Calculations on CsFe2SiAs (I4mm) (FM state) with PBEsol yield a net magnetization of 0.48 μ_B/atom.
With LDA, we obtain for Fe3CoPd3 (Imm2) (using the Fe3CoNi3 cell parameters) a net magnetization of 1.17 μ_B/atom.
With PBE+U, we obtain for EuNb3W3Sn5 (R-3m) a net magnetization of 0.58 μ_B/atom.
Calculations on Ba2FeWO6 double perovskite (Fm-3m) (biaxially strained by +2% in the (001) plane) with PBE yield a net magnetization of 0.40 μ_B/atom.
With PBE+U, we obtain for Mn2NbVO7 (Ima2) a net magnetization of 0.00 μ_B/atom.
Calculations on Pd2Co3 (R-3m) (biaxially strained by +1.6% in the (001) plane, cell otherwise fixed) with LDA yield a net magnetization of 1.18 μ_B/atom.
With rev-vdW-DF2, we obtain for La2NiSnO6 (P4/mmm) (at 6 GPa) a net magnetization of 0.07 μ_B/atom.
Calculations on MnRh2In5 (P-1) with PBE yield a net magnetization of 0.42 μ_B/atom.